crystal; space group; case; method; hole effective mass (harmonic mean over directions) [m_0]
rhombohedral HfZr2Se6; R-3; two-dimensional crystal, 2L; r2SCAN+D3(BJ); 0.203
MoSeTe; R3m; -; LDA; 0.909
monoclinic Sn2S3Se; Cm; -; LDA; 0.553
brucite (MgH2O2); -; two-dimensional crystal, 3L; r2SCAN+D3(BJ); 1.044